the aqueous cleavage of the Si-Si bond of Si(OH)3-SiH2BH3⁻ (a cluster model of boron-doped silicon) by HF2⁻, 3 further explicit waters, etchant at 1 mol/L, associative path
functional: LC-ωPBE-D3(BJ)/SMD//B3LYP-D4
remark: this method missed its lab check; continuum solvation is poor at so high a charge
Gibbs free energy of activation ΔG‡ at 25 °C for the greatest climb from the reactants or any previously reached minimum: 147.6 kJ mol⁻¹
log10 of the per-bond transition state theory rate in s⁻¹ at 25 °C in 1 M etchant: -13.1